Q: What does hybrid DFT (HSE06) give for orthorhombic Cu2GeS4Zn?
A: The theoretical energy gap is 1.82 eV.
Experiment gives it a band gap of 2.0 eV (orthorhombic).

Task: estimate the hybrid DFT (HSE06) result for GeNBr in Pca21.
Answer: theoretical energy gap 4.01 eV